Simulation summary

## V_In–2H complex near the interface of a-HfO₂ on a-In₂O₃, 3.0 Å into the a-In₂O₃ from interface 1
HSE06 results
remark: one site in one model; a metastable level; the glass itself may hold the carrier; includes a wider rearrangement of the stack; a broken-symmetry spin state; this method missed its lab check
transition level above valence band of amorphous In2O3 (+5/+4): 1.39 eV
transition level above valence band of amorphous In2O3 (+4/+3): 0.53 eV